Computed values

| Formula | Case | Functional | Remark | Energy relative to the wurtzite phase [meV per formula unit] |
|---|---|---|---|---|
| (Mg, Si) co-doped layered hexagonal GaN with 8.33% Mg and 8.33% Si on the cation sites, layers held flat | zero stress, one Ga40Mg4Si4N48 special quasirandom structure (SQS) | HSE06 on r²SCAN+rVV10 geometries | not checked against measurements | 443.5 |